First-principles data

According to r2SCAN+rVV10, the reaction O-H* + ZnEt2 → O-ZnEt* + C2H6 (first ligand exchange) on β-Si3N4(0001) with 6.0 OH and 6.0 NH per nm² (1.50 nm² cell) has a Bader charge of reacting H (TS) of 0.46 e, a Bader charge of reacting Zn (TS) of 0.92 e and a Bader charge of reacting C (TS) of -0.42 e.
At the rev-vdW-DF2//r2SCAN+rVV10 level, the ligand transfer F* + Ga(NMe2)3 → NMe2* + GaF(NMe2)2, which hands NMe2 to the added Al atom (originally bonded to 5 F) on defective α-AlF3(01-12) surface with one AlF3 added as an ad-unit (periodic surface cell, 1.92 nm² in area) (remark: r2SCAN+rVV10 missed its lab check on barriers; a higher saddle may lie on the way; the saddle may be that of another motion) shows a barrier height measured from the adsorbed state of 1.41 eV, a transition-state energy relative to the separated reactants of -0.55 eV and an E_TS − E_products(ads) of 1.42 eV.
At the HSE06 hybrid DFT level, the C(O)–Si(Hf) pair in o-HfO2 in No. 29 (charge -1, spin 1/2, on the O site with 4 Hf at a mean 2.18 Å, about C1 symmetry, nucleus: Si with 3 O at 1.68 to 1.74 Å and 1 C at 1.86 Å, part of the defect, 1.86 Å from the atom with the most spin) (remark: this charge is never the stable one; the electron may be partly the host's own; the isotropic part lacks core polarization) shows a ²⁹Si a_iso of 44.3 MHz and an anisotropic ²⁹Si hyperfine constant b (A∥ = a + 2b) of -1.08 MHz.
At the HSE06 on r2SCAN geometries level, an In atom (bonded to 6 O; 3.87 Å from the defect) (the lower in coupling of 2 such) at an O vacancy with one H 5.5 Å away (charge +1; as H on metal; the missing O was bonded to 1 In and 2 Ga; the metals nearest to the vacant site are Ga at 1.8 Å, Ga at 2.1 Å, In at 2.3 Å, Ga at 2.8 Å and Ga at 3.3 Å) in amorphous In-Ga-Zn oxide (In:Ga:Zn = 2:3:1) (remark: such values missed their lab check, which had only other elements; a learned potential made the glass) shows a quadrupole coupling constant C_Q of ¹¹⁵In of -402 MHz.
At the HSE06 + transition-state theory with r2SCAN prefactors level, interstitial hydrogen in low-density amorphous InGaZnO4 (4.75 g/cm³) (simulation cell of 168 atoms, sample ID 8) (remark: a learned potential made the glass; the activation energy is too high, to judge by measurements) shows a base-10 logarithm of the diffusivity prefactor D_0 in cm²/s in the +1 charge state, 100–400 °C of -1.8.
According to RPBE on r2SCAN geometries, interstitial Si in Ta5N6 in P63/mcm (remark: not checked against measurements) has an E_sol(Si) vs. bulk Si of 3.10 eV.
According to r2SCAN meta-GGA, a freestanding 1.37 nm (112) film of Al3Ti in No. 139 (D0₂₂ (tI8) phase, 6-atomic-layer film, temperature 300 K, current flowing along [1-10]) (remark: not checked against measurements; magnetic here, unlike the bulk, perhaps spuriously; functionals differ widely on its moments) has a ballistic electrical conductance per unit width with a rigid -0.2 eV shift of the Fermi level of 6.47 G₀/nm, a ballistic electrical conductance per unit width with a rigid -0.1 eV shift of the Fermi level of 5.89 G₀/nm, a ballistic electrical conductance per unit width with a rigid +0.1 eV shift of the Fermi level of 4.90 G₀/nm and a ballistic electrical conductance per unit width with a rigid +0.2 eV shift of the Fermi level of 5.13 G₀/nm.
At the r2SCAN on r2SCAN+rVV10 geometries level, the reaction Si-OH + HBr → Si-Br + H2O of one molecule with one Si-OH bond in a-SiO2 (1 OH per 6 Si, Si36O75H6 supercell) (attack at Si with 4 O nearest neighbors, breaking a typical 1.61 Å bond to O, which has 1 H and 1 Si as neighbors and a bond angle of 125°) (remark: barely checked against measurements; the glass is a bond-switching model; probably about 0.2 eV too low, to judge by coupled cluster on molecules; a higher saddle may lie on the way) shows a TS energy (relative to the isolated molecule and bare glass) of 1.39 eV and a ΔE‡ relative to the molecule's lowest minimum beside the bond of 1.44 eV.
At the harmonic transition-state theory on r2SCAN+rVV10//rev-vdW-DF2 level, cyclo[C(CHCH3)CHCHCHCH]* → cyclo[C(CHCH2)CHCHCHCH]* + H* on Rh(100) (remark: the same calculation in rev-vdW-DF2 missed its lab check on barriers) shows a log10(k_f/s⁻¹) at 200 °C of 10.1, a log10(k_f/s⁻¹) at 300 °C of 10.6, a log10(k_f/s⁻¹) at 400 °C of 10.9, a log10 of the backward rate constant in site⁻¹ s⁻¹ at 300 °C and unit coverages of 5.9 and a log10 of the reactive sticking coefficient at 300 °C of 0.0.
According to r2SCAN-D4//ωB97X-D3(BJ), the reactant complex of the gas-phase abstraction TaH3Cp2 + Cl → TaH2Cp2 + HCl (multiplicity = 2) (remark: not checked against measurements; strong spin-orbit coupling is left out) has an enthalpy change from the free reactants at 298 K of -52.1 kJ/mol.
According to HSE06 on r2SCAN+rVV10 geometries, layered hexagonal (held flat) AlN with Mg on 16.7% of the cation sites and Si on 16.7% of the cation sites (clamped to the wurtzite phase's (0001) plane at 0% biaxial strain, one quasi-random Al32Mg8Si8N48 cell) (remark: not checked against measurements) has a valence band offset (this phase's VBM minus the wurtzite film's, aligned on the anions) of 0.71 eV and a conduction-band edge referenced to that of the wurtzite film, with anion-site alignment of 0.72 eV.
According to LAK on r2SCAN geometries, an H atom (of a hydroxyl; nearest O at 0.971 and 2.13 Å; its O has In at 2.25 Å (which has 5 O), In at 2.29 Å (6 O), In at 2.32 Å (6 O)) at interstitial H (charge +1; as a hydroxyl; nearest metals Zn at 2.4 Å, In at 2.6 Å, Zn at 2.8 Å, In at 2.9 Å and In at 2.9 Å) in amorphous oxide of In and Zn in the atomic ratio 2:1 (remark: such values missed their lab check, which had only other elements; a learned potential made the glass) has a C_Q(²H) of 0.279 MHz and an EFG tensor asymmetry of 0.08.
At the RPBE + harmonic transition-state theory on rescaled rev-vdW-DF2 geometries and vibrations level, outward diffusion of N at the Sc-terminated ScSi(010) surface (axes c < a < b, the most weakly bound atom of an adsorbed layer of 5.2 N atoms/nm² (3 per cell), with the others left on the surface, from its most stable site 2.15 to 4.3 Å deep to that up to 2.15 Å deep) (remark: not checked against measurements) shows a log₁₀[k(200 °C)/s⁻¹] of 0.4, a log₁₀[k(300 °C)/s⁻¹] of 2.6 and a log₁₀[k(400 °C)/s⁻¹] of 4.1.
According to r2SCAN ΔSCF on r2SCAN+rVV10 geometries, an O atom (in Cl2MoO2; bonded to Mo, and to Si of the surface) of reacted MoO2Cl2 (turned into BrCl2MoO2 (with Br from the slab, on Si)) on Br-terminated Si(100)-(2×1) (one Br per dimer atom) (areal coverage of 0.85 per square nanometer) (remark: not checked against measurements; other products may be lower) has an initial-state term of ΔE_B(O 1s) relative to O attached to Mo in MoO2Cl2 gas of -0.09 eV.
According to r2SCAN+rVV10, a Zr monomer on Cu(110) (remark: this method missed its lab check on metal adatoms; the adatom is metastable, as it's lower once it enters or rearranges the surface) has an adsorption energy referenced to the isolated gas-phase atom (negative if bound) of -4.914 eV.
According to r2SCAN+rVV10, C2H4 adsorbed on germanium (100)-(2×1) with one OH and one H on every dimer, the OH groups lined up on the same side of the row (coverage 0.78 per nm², reacted: 2 of its C on 1 Ge, inserted into a surface bond, and in the surface 1 Ge-Ge bond opened) (remark: not checked against measurements; other products may be lower) has a reactive adsorption energy E_ads vs. gas-phase adsorbate (more negative = stronger binding) of -1.01 eV.
According to r2SCAN molecular dynamics, one impact of a neutral 5 eV Cl atom on amorphous SiO2 with a free OH surface concentration of 1.4 × 10¹⁴ cm⁻² (incident along the normal, aimed at a point 0.1 Å from the highest Si atom, on a line that passes 1.28 Å from O at the top and 1.96 Å from H 0.1 Å above the top, slab at 0 K, depths below the host's highest atom, negative above it) (remark: the total energy wasn't well conserved; one trajectory, not a mean; a learned potential made the glass) has a slab KE at t = 1.3 fs of 0.00 eV, a slab KE at t = 13.3 fs of 0.01 eV, a slab KE at t = 25.3 fs of 0.03 eV, a slab KE at t = 38.8 fs of 0.93 eV, a slab KE at t = 50.8 fs of 2.15 eV and a slab KE at t = 77.8 fs of 1.66 eV.
At the ωB97M-V/SMD//B3LYP-D4 level, the cleavage of the Hf–O bond of the hafnium silicate cluster model Hf(OH)3-OSi(OH)3 by HF2⁻ in water (microsolvated by 3 extra waters, 1 mol/L etchant, metal binds the entering ligand first) (remark: this method missed its lab check; includes the metal's uptake of water; the metal may hold too few waters; forms with a further bridge, which can be much lower, were left out) shows a relative electronic energy of TS2 (Hf–F bond forming, separated reactants = 0) of -168.2 kJ/mol.
At the RPBE//rev-vdW-DF2 level, atomic H coadsorbed with acetylacetonate on Mo(110) (acac preadsorbed at 1.7 per nm²) (1.75 nm² cell, acac: acetylacetonate) (remark: the same calculation in rev-vdW-DF2 missed its lab check on clean surfaces; the search may have missed a lower arrangement of the layer) shows a formation energy referenced to gas-phase H2 of -0.68 eV.
According to r2SCAN with HSE06 band edges + a polaron self-interaction correction, a Ca(Al) center in rhombohedral LaAlO3 (remark: such peaks were too low in GaN; this method missed its lab check on levels) has a PL peak position for radiative electron capture by the 0 charge state of 3.08 eV.
At the r2SCAN+rVV10 level, a freestanding (001)-oriented antipolar Pbca HfO2 thin film with a thickness of 6 cation layers (indexed on a 10.0 × 5.2 × 5.0 Å cell, bare, doped with 1 Al for Hf and 1 interstitial H per 52 Å² cell, dopants in the middle layers) (remark: not checked against measurements) shows a mean Al ECoN of 5.1, an average Al–ligand distance in the first coordination shell of 1.915 Å, an average Bader charge of Al of 2.52 e, a shortest d(Al–H) of 2.15 Å and an average change in bond vectors far from the dopants of 0.03 Å.
According to ωB97X-D3(BJ), gaseous Fe(dmbd)(CO)3 (name: tricarbonyl(2,3-dimethylbutadiene)iron) has a center-to-ligand d_min(Fe–C) of 1.782 Å, a longest centre–ligand distance r_max(Fe–C) of 2.061 Å, a smallest angle subtended at iron by two bonded carbon atoms of 93 degrees, a max. bond angle C-Fe-C of 102 degrees, a smallest C-Fe-dmbd angle of 115 degrees and a largest C-Fe-dmbd angle of 120 degrees.
At the r2SCAN meta-GGA level, a Ga atom (bonded to 4 O; 3.20 Å from the defect) at an O vacancy holding one H (charge -1; as H on metal; the missing O was bonded to 3 Ga; nearest metals Ga at 1.6 Å, Ga at 1.9 Å, Ga at 2.1 Å, Ga at 3.2 Å and Ga at 3.4 Å) in amorphous Ga2O3 (remark: such values missed their lab check; a learned potential made the glass; metals trap two of the electrons) shows a nuclear quadrupole coupling constant C_Q of ⁷¹Ga of 11.2 MHz and an EFG tensor asymmetry of 0.54.
According to r2SCAN meta-GGA, a F(i) center in TaB2 in No. 191 (ground-state configuration, F adjacent to 1 B) (remark: the real crystal is probably full of vacancies, unlike this ideal one) has a smallest ħω of the three localized F modes in a rigid host lattice of 56 meV, a second-lowest of the three local vibrational mode energies of F (host atoms fixed) of 56 meV and a highest vibrational mode energy ħω of F (host atoms fixed) of 56 meV.